DFT results

VMo3S2Te6 in #25, (010) biaxial strain, ε = +1.5% | rev-vdW-DF2 | cell length a: 3.503 angstrom | unit cell dimension b: 13.62 angstrom | c-axis length: 6.058 angstrom | crystallographic density D_x: 6.710 g/cm³ | nearest-neighbor distance averaged over all atoms: 2.612 angstrom | minimum distance from Te to its nearest neighbors: 2.666 angstrom